crystal & case & method & remark & calculated gap of the thin slab with its surface states (at the transition state) [eV] \\
\hline
α-cristobalite SiO2(101) with 4.9 single silanols per nm² & etch step (*O)3Hf(OH) + HF(g) → (*O)3HfF + H2O(g) (HF replacing OH; Hf in place of the reacting Si atom), 1.63 nm² cell & HSE06-D3(BJ)//r²SCAN+rVV10 & the saddle covers only a later part of the step & 7.54 \\